Calculated properties

Formula & Space group & Theory & Permittivity at 633 nm (ε1) & Permittivity at 633 nm (ε2) \\
\hline
InAlSe₂ & I4/mcm & r²SCAN+rVV10 & 7.4 & 2.7 \\
RhCu₇ & Fm-3m & DFT (r2SCAN) & -15 & 23 \\
NbCo₄Ag & F-43m & DFT (r2SCAN) & -3.2 & 26 \\
Ag₆Zn₅In & Cmmm & DFT (r2SCAN) & -16 & 16 \\
LiYbSb & Pnma & DFT (r2SCAN) & 11 & 3.6 \\
TaCoRu & P6₃/mmc & DFT (r2SCAN) & 13 & 31 \\
Sr₂RhPtSn₄ & Amm2 & DFT (r2SCAN) & 2.0 & 12 \\
YTiGa & P4/nmm & DFT (r2SCAN) & -0.62 & 19 \\
CrRh₅Zn₂ & I4/mmm & DFT (r2SCAN) & -13 & 37 \\
Sm3Ru & Pnma & DFT (r2SCAN) & 2.3 & 23 \\
Sr3Pd2Au2Ge4 & Immm & DFT (r2SCAN) & -5.6 & 10 \\
V8Ru & I4/mmm & DFT (r2SCAN) & 2.3 & 32 \\
Ca₃NiIn₃Sn₂ & P-62m & DFT (r2SCAN) & -6.3 & 25 \\
Ti3FeCo2 & P4/mmm & DFT (r2SCAN) & 11 & 24 \\
Ca₃Pd₃Cu & Cmcm & DFT (r2SCAN) & -4.2 & 12 \\
Sr6Bi2NS & Fm-3m & r²SCAN+rVV10 & 7.6 & 0.91 \\
Ti₃Tc₂Ag & P4/mmm & DFT (r2SCAN) & 11 & 25 \\
ZnIn6Sn2 & C2/m & DFT (r2SCAN) & -43 & 19 \\
La₄AuGeO & Cmcm & DFT (r2SCAN) & -2.1 & 13 \\
PuSi₂ (plutonium disilicide) & I4₁/amd & DFT (r2SCAN) & 1.8 & 24 \\
CaAu₂Zn₅ & Immm & DFT (r2SCAN) & -17 & 18 \\
Bi₅S₇ & C2/m & r²SCAN+rVV10 & 17 & 4.8 \\
CaPtInGa & Cmc2₁ & DFT (r2SCAN) & -2.9 & 15 \\
Pd₅GaAl₂ & Pbam & DFT (r2SCAN) & -7.6 & 18 \\
MgAu₈Al₂ & C2/m & DFT (r2SCAN) & -16 & 17 \\
Sc₃Sb₂O₂ & C2/m & DFT (r2SCAN) & 10 & 10 \\
ZrMoCr₄ & F-43m & DFT (r2SCAN) & 3.1 & 43 \\
Ba₂Ni₂Ga & C2/c & DFT (r2SCAN) & -2.2 & 16 \\
Mn3Ge & Pmmn & DFT (r2SCAN) & 3.8 & 20 \\
LaYMg & Cmcm & DFT (r2SCAN) & -7.3 & 21 \\
Nb₃Rh₃Pd₂ & Immm & DFT (r2SCAN) & 0.05 & 40 \\
Ca₂Mg₃In₂ & C2/m & DFT (r2SCAN) & -11 & 18 \\